Within N12, the (100) face of LaSb₂ (lanthanum diantimonide) (No. 129) (4.5 Å thick film) (remark: doubtful) is found to have a density of states within about 0.2 eV of the Fermi level of 0.590 states/eV per atom.
the MgSc₂Co (110) surface (No. 123) (4.4 Å thick film) was studied in HISS, where its density of states within about 0.2 eV of the Fermi level equals 0.404 states/eV per atom, its spin polarisation near the Fermi level equals 83.71 % and its largest spin moment on one atom equals 1.709 μB.
Within HSE06 hybrid DFT, the SrPdAl₃ (100) surface (No. 107) (8.7 Å thick film) (remark: doubtful) is found to have a density of states within about 0.2 eV of the Fermi level of 0.399 states/eV per atom.
the SrIrZn₂ (101̄0) surface (No. 166) (9.9 Å thick film) was studied in r2SCAN meta-GGA, where its density of states within about 0.2 eV of the Fermi level equals 0.405 states/eV per atom.
the Sc₂HfGe₂ (100) surface (No. 127) (3.6 Å thick film) was studied in HSEsol, where its density of states within about 0.2 eV of the Fermi level equals 0.772 states/eV per atom.
Within DFT-LDA, Ti₂MoAu (No. 225) is found to have a density of states within about 0.2 eV of the Fermi level of 0.969 states/eV per atom and a mean Fermi velocity of 3.092 10⁵ m/s.
Zr₂NbIn (No. 123) was studied in LDA (VWN), where its density of states within about 0.2 eV of the Fermi level equals 1.030 states/eV per atom and its mean Fermi velocity equals 3.401 10⁵ m/s.
Within HISS, the LaZn₄ (110) surface (No. 63) (15.9 Å thick film) is found to have a density of states within about 0.2 eV of the Fermi level of 0.444 states/eV per atom.
Within GGA-PBEsol, the LaPt₄CuGa₂ (112̄0) surface (No. 166) (6.4 Å thick film) is found to have a density of states within about 0.2 eV of the Fermi level of 0.536 states/eV per atom.
the InCu₃Au₄Sn₄ (100) surface (No. 12) (6.6 Å thick film) was studied in HSE06 hybrid DFT (remark: doubtful), where its density of states within about 0.2 eV of the Fermi level equals 0.289 states/eV per atom.
Within r2SCAN+rVV10, a slab cut parallel to the (101̄0) plane of MgYTl (thickness ≈ 13 Å, Al substituted for the outermost Tl) is found to have a density of states within about 0.2 eV of the Fermi level of 0.686 states/eV per atom.
the VZrCN (112̄0) surface (No. 166) (6.2 Å thick film) was studied in GGA-PBEsol, where its density of states within about 0.2 eV of the Fermi level equals 0.559 states/eV per atom.
Within HSE06 hybrid DFT, Ti₂VC (No. 194) is found to have a density of states within about 0.2 eV of the Fermi level of 0.710 states/eV per atom.
Within HSE06 hybrid DFT, the Zr₄InSiC₂ (112̄0) surface (No. 187) (8.3 Å thick film) is found to have a density of states within about 0.2 eV of the Fermi level of 0.483 states/eV per atom.
Within vdW-DF-cx, the Ta₄WC₅ (100) surface (No. 12) (9.0 Å thick film) is found to have a density of states within about 0.2 eV of the Fermi level of 0.399 states/eV per atom.
The (10-10) surface of LuCuIn (P-62m) (6.3 Å film) was studied in HSE06 hybrid DFT, where its density of states within about 0.2 eV of the Fermi level equals 0.677 states/eV per atom.